DFT results

Compound	Space group	Functional	Remark	Result
Mg3MoO6	R3	r²SCAN	signs depend on the cell's orientation	second-order non-linear optical coefficient d33 6.30 pm/V; second-order non-linear optical coefficient d31 -2.15 pm/V; second-order non-linear optical coefficient d11 1.26 pm/V; second-order non-linear optical coefficient d22 -0.52 pm/V
ordered W₀.₇₅Mo₀.₂₅Se₂	P6̄m2	r²SCAN	signs depend on the cell's orientation	second-order non-linear optical coefficient d22 5.94 pm/V
GeO₂ (germanium oxide)	Pna2₁	r²SCAN	signs depend on the cell's orientation	second-order non-linear optical coefficient d33 2.09 pm/V; second-order non-linear optical coefficient d32 -1.07 pm/V; second-order non-linear optical coefficient d31 -0.87 pm/V
Ag₂Sr₂TeSeF₂	P4mm	r²SCAN	signs depend on the cell's orientation	second-order non-linear optical coefficient d31 2.71 pm/V; second-order non-linear optical coefficient d33 2.37 pm/V